* hydroxylated α-cristobalite SiO2(101) (single silanols, 4.9 OH/nm²), band of the Si-O stretch of OH bonded to Si (the lower in wavenumber of 2 such; one mode per cell) at the reacting site after the step Mg-O-H* + Hf(NMe2)4 → Mg-O-Hf(NMe2)3* + HNMe2 (earlier: MgCp2 binds at O-H and loses Cp as CpH, then H2O replaces the grafted group's Cp with OH, releasing CpH), lateral cell size 1.6 nm²: DFT-PBEsol (remark: such values missed their lab check in r2SCAN+rVV10; the product may have lower forms) vibrational frequency in the harmonic approximation 898 cm^-1